Calculated properties

crystal  symmetry  system  method  remark  highest zone-center phonon [cm-1]
LiSc2O3H  Immm  -  PBEsol  without LO-TO splitting  1909
In4AlN2As3  R3m  -  r²SCAN  without LO-TO splitting  694
K2AgIrCl6  P-3m1  uniaxial [1-100] strain of +1%  LDA  without LO-TO splitting  335
PCl3  P6_3  -  PBEsol+D3(BJ)  without LO-TO splitting  488